Simulation summary

Y₂MgNSe₂F (P1̄), (201) surface / r2SCAN meta-GGA (remark: on (201), next to N and Y) / dissociative adsorption barrier of gas-phase H₂ (r2SCAN): 0.19 eV / r2SCAN activation energy for dissociation of adsorbed H₂: 0.35 eV / r²SCAN transition state energy for dissociative chemisorption of H₂: 0.19 eV / adsorption energy ΔE_ads of H₂ dissociated into neighboring fragments, calculated with r2SCAN: -0.63 eV
Mg2Sc2Ti5O2N7 (I4/mmm), (001) surface / r2SCAN meta-GGA (remark: on the ScN side of (001), next to Sc) / dissociative adsorption barrier of gas-phase H₂ (r2SCAN): 1.84 eV / r2SCAN activation energy for dissociation of adsorbed H₂: 1.91 eV / r²SCAN transition state energy for dissociative chemisorption of H₂: 1.84 eV
Sc₄Ir₃Hg₂ (Cmmm), (010) surface / r2SCAN meta-GGA (remark: on (010), nearest to Hg) / dissociative adsorption barrier of gas-phase H₂ (r2SCAN): 1.41 eV / adsorption energy ΔE_ads of H₂ dissociated into neighboring fragments, calculated with r2SCAN: 0.89 eV / r²SCAN transition state energy for dissociative chemisorption of H₂: 1.41 eV
LaNiAsO (P4/nmm), (102) surface / r2SCAN meta-GGA (remark: on (102), nearest to Ni) / dissociative adsorption barrier of gas-phase H₂ (r2SCAN): 0.62 eV / r2SCAN activation energy for dissociation of adsorbed H₂: 0.72 eV / r²SCAN transition state energy for dissociative chemisorption of H₂: 0.62 eV / adsorption energy ΔE_ads of H₂ dissociated into neighboring fragments, calculated with r2SCAN: 0.46 eV
Ru₃Zn₂Si₂ (I4/mmm), (001) surface / r2SCAN meta-GGA (remark: on (001), next to Ru and Zn) / dissociative adsorption barrier of gas-phase H₂ (r2SCAN): 1.33 eV / r²SCAN transition state energy for dissociative chemisorption of H₂: 1.33 eV / adsorption energy ΔE_ads of H₂ dissociated into neighboring fragments, calculated with r2SCAN: 0.44 eV
Ni₂Cu₂Zn₃ (I4/mmm), (107) surface / r2SCAN meta-GGA (remark: on (107), nearest to Ni) / dissociative adsorption barrier of gas-phase H₂ (r2SCAN): 0.1 eV
CoNi₃Ge₄ (Pm), (011) surface / r2SCAN meta-GGA (remark: on the first side of (011), nearest to Co) / dissociative adsorption barrier of gas-phase H₂ (r2SCAN): 0.12 eV
ScGa₂O₂ (R3̄m), (0001) surface / r2SCAN meta-GGA (remark: on (0001), nearest to Ga) / dissociative adsorption barrier of gas-phase H₂ (r2SCAN): 1.05 eV / r²SCAN transition state energy for dissociative chemisorption of H₂: 1.05 eV
Ni3GeBi (P-6m2), (0001) surface / r2SCAN meta-GGA (remark: on the Ni side of (0001), with the saddle 0.02 eV below the gas) / dissociative adsorption barrier of gas-phase H₂ (r2SCAN): 0 eV
zinc-blende BeS (F4̄3m), (110) surface / r2SCAN meta-GGA (remark: on (110), next to Be and S) / dissociative adsorption barrier of gas-phase H₂ (r2SCAN): 1.06 eV / adsorption energy ΔE_ads of H₂ dissociated into neighboring fragments, calculated with r2SCAN: 0.98 eV / r²SCAN transition state energy for dissociative chemisorption of H₂: 1.06 eV
La₄Ga₂O₉ (P2₁/c), (111̄) surface / r2SCAN meta-GGA (remark: on (11−1), with the saddle 0.05 eV below the gas) / dissociative adsorption barrier of gas-phase H₂ (r2SCAN): 0 eV
Ca7Nb2O12 (R32), (01-12) surface / r2SCAN meta-GGA (remark: on (01−12), with the saddle 0.11 eV below the gas) / dissociative adsorption barrier of gas-phase H₂ (r2SCAN): 0 eV
chalcopyrite TlCuS₂, (102) surface / r2SCAN meta-GGA (remark: on (102), next to S and Tl) / dissociative adsorption barrier of gas-phase H₂ (r2SCAN): 0.59 eV / r²SCAN transition state energy for dissociative chemisorption of H₂: 0.59 eV / adsorption energy ΔE_ads of H₂ dissociated into neighboring fragments, calculated with r2SCAN: 0.00 eV
Ba₃O₂Te (Immm), (010) surface / the study of a molecule's splitting in DFT (r²SCAN, on a path from the gas that only a learned potential relaxed) (remark: on (010)) / dissociative adsorption barrier of gas-phase H₂ (r2SCAN): 0 eV
Y₂NiSb₂ (P4̄m2), (001) surface / r2SCAN meta-GGA (remark: on (001), next to Sb and Y) / dissociative adsorption barrier of gas-phase H₂ (r2SCAN): 1.12 eV / r2SCAN activation energy for dissociation of adsorbed H₂: 1.27 eV / r²SCAN transition state energy for dissociative chemisorption of H₂: 1.12 eV / adsorption energy ΔE_ads of H₂ dissociated into neighboring fragments, calculated with r2SCAN: 1.06 eV
Zn₂SiS₄ (I4̄2m), (101) surface / r2SCAN meta-GGA (remark: on (101), next to S and Zn) / dissociative adsorption barrier of gas-phase H₂ (r2SCAN): 0.7 eV / r2SCAN activation energy for dissociation of adsorbed H₂: 0.79 eV / r²SCAN transition state energy for dissociative chemisorption of H₂: 0.70 eV / adsorption energy ΔE_ads of H₂ dissociated into neighboring fragments, calculated with r2SCAN: 0.55 eV
tetragonal AgInS₂, (110) surface / r2SCAN meta-GGA (remark: on (110), next to In and S) / dissociative adsorption barrier of gas-phase H₂ (r2SCAN): 0.96 eV / r2SCAN activation energy for dissociation of adsorbed H₂: 1.03 eV / r²SCAN transition state energy for dissociative chemisorption of H₂: 0.96 eV / adsorption energy ΔE_ads of H₂ dissociated into neighboring fragments, calculated with r2SCAN: -0.14 eV
Pd8Au7In3 (Cmmm), (331) surface / r2SCAN meta-GGA (remark: on (331), with the saddle 0.05 eV below the gas) / dissociative adsorption barrier of gas-phase H₂ (r2SCAN): 0 eV
chalcopyrite CuAlS₂, (110) surface / r2SCAN meta-GGA (remark: on (110), next to Al and S) / dissociative adsorption barrier of gas-phase H₂ (r2SCAN): 0.82 eV / r2SCAN activation energy for dissociation of adsorbed H₂: 0.89 eV / r²SCAN transition state energy for dissociative chemisorption of H₂: 0.82 eV / adsorption energy ΔE_ads of H₂ dissociated into neighboring fragments, calculated with r2SCAN: -0.14 eV
ZnTiN₂ (Pna2₁), (100) surface / r2SCAN meta-GGA (remark: on (100), with the saddle 0.17 eV below the gas) / dissociative adsorption barrier of gas-phase H₂ (r2SCAN): 0 eV
chalcopyrite CuInS₂, (102) surface / r2SCAN meta-GGA (remark: on (102), next to In and S) / dissociative adsorption barrier of gas-phase H₂ (r2SCAN): 0.38 eV / r2SCAN activation energy for dissociation of adsorbed H₂: 0.44 eV / r²SCAN transition state energy for dissociative chemisorption of H₂: 0.38 eV / adsorption energy ΔE_ads of H₂ dissociated into neighboring fragments, calculated with r2SCAN: -0.33 eV
Y₂BiO₂ (I4/mmm), (001) surface / r2SCAN meta-GGA (remark: on (001), next to Bi and Y) / dissociative adsorption barrier of gas-phase H₂ (r2SCAN): 0.35 eV / r2SCAN activation energy for dissociation of adsorbed H₂: 0.58 eV / r²SCAN transition state energy for dissociative chemisorption of H₂: 0.35 eV / adsorption energy ΔE_ads of H₂ dissociated into neighboring fragments, calculated with r2SCAN: -0.01 eV
wurtzite GaAs, (213̄0) surface / r2SCAN meta-GGA (remark: on (21−30), next to As and Ga) / dissociative adsorption barrier of gas-phase H₂ (r2SCAN): 0.82 eV / r²SCAN transition state energy for dissociative chemisorption of H₂: 0.82 eV / adsorption energy ΔE_ads of H₂ dissociated into neighboring fragments, calculated with r2SCAN: -0.22 eV
Pd₆Ge₂S (P6̄2m), (112̄1) surface / r2SCAN meta-GGA (remark: on the PdS side of (11−21), with the saddle 0.05 eV below the gas) / dissociative adsorption barrier of gas-phase H₂ (r2SCAN): 0 eV
La2Al3Si3 (P3m1), (0001) surface / r2SCAN meta-GGA (remark: on the first side of (0001), next to Al and Si) / dissociative adsorption barrier of gas-phase H₂ (r2SCAN): 0.75 eV / r²SCAN transition state energy for dissociative chemisorption of H₂: 0.75 eV / adsorption energy ΔE_ads of H₂ dissociated into neighboring fragments, calculated with r2SCAN: 0.06 eV
Hf₆Tl₄B₃ (P3̄m1), (0001) surface / r2SCAN meta-GGA (remark: on (0001), next to Tl) / dissociative adsorption barrier of gas-phase H₂ (r2SCAN): 1 eV / r²SCAN transition state energy for dissociative chemisorption of H₂: 1.00 eV / adsorption energy ΔE_ads of H₂ dissociated into neighboring fragments, calculated with r2SCAN: 0.33 eV
NaScSiO₄ (Pnma), (010) surface / r2SCAN meta-GGA (remark: on (010), next to Na, O and Sc) / dissociative adsorption barrier of gas-phase H₂ (r2SCAN): 0.2 eV / r2SCAN activation energy for dissociation of adsorbed H₂: 0.35 eV / r²SCAN transition state energy for dissociative chemisorption of H₂: 0.20 eV / adsorption energy ΔE_ads of H₂ dissociated into neighboring fragments, calculated with r2SCAN: 0.07 eV
RbV₄O₁₀ (Cmcm), (001) surface / r2SCAN meta-GGA (remark: on (001), next to O and V) / dissociative adsorption barrier of gas-phase H₂ (r2SCAN): 1.71 eV / adsorption energy ΔE_ads of H₂ dissociated into neighboring fragments, calculated with r2SCAN: 1.08 eV / r²SCAN transition state energy for dissociative chemisorption of H₂: 1.71 eV
Mg₂NiZn₃ (R3̄m), (101̄1) surface / r2SCAN meta-GGA (remark: on the NiZn2 side of (10−11), nearest to Ni) / dissociative adsorption barrier of gas-phase H₂ (r2SCAN): 0.08 eV
Pd₂Ta₅Mo₂N₆ (P6₃/mmc), (0001) surface / r2SCAN meta-GGA (remark: on (0001), with the saddle 0.11 eV below the gas) / dissociative adsorption barrier of gas-phase H₂ (r2SCAN): 0 eV
La₅Pt₂Bi₃Sb₂ (P3̄m1), (011̄4) surface / the study of a molecule's splitting in DFT (r²SCAN, on a path from the gas that only a learned potential relaxed) (remark: on (01−14)) / dissociative adsorption barrier of gas-phase H₂ (r2SCAN): 0 eV
InTaS₂ (P6̄m2), (0001) surface / r2SCAN meta-GGA (remark: on (0001), next to In) / dissociative adsorption barrier of gas-phase H₂ (r2SCAN): 1.65 eV / r²SCAN transition state energy for dissociative chemisorption of H₂: 1.65 eV / adsorption energy ΔE_ads of H₂ dissociated into neighboring fragments, calculated with r2SCAN: 1.28 eV